| formula | case | theory | remark | lower limit of log10 of the uptake rate on Ru(0001) over that on bare Al2O3 at 150 °C | lower limit of log10 of the uptake rate on Ru(0001) over that on bare Al2O3 at 250 °C | lower limit of log10 of the uptake rate on Ru(0001) over that on bare Al2O3 at 350 °C | upper limit of log₁₀ of R(Ru(0001))/R(unterminated Al2O3) at T = 150 °C | upper limit of log₁₀ of R(Ru(0001))/R(unterminated Al2O3) at T = 250 °C | upper limit of log₁₀ of R(Ru(0001))/R(unterminated Al2O3) at T = 350 °C |
|---|---|---|---|---|---|---|---|---|---|
| Ru(0001) versus a-Al2O3, both bare | initial uptake of tricarbonyl(trimethylenemethane)ruthenium with no inhibitor, p_precursor = 10 Pa | transition-state theory on optB88-vdW//r²SCAN+rVV10 (no better than guessing on published processes) | r2SCAN+rVV10 missed its lab check on sticking probabilities; first steps on ideal surfaces, not a film's selectivity; one patch of a glass that a learned potential made; the limits are for a further step that takes 1 s or no time; this approach missed its lab check on selectivity; uptake on Ru(0001) may be too high | 0.0 | 0.3 | 0.9 | 3.0 | 3.1 | 3.1 |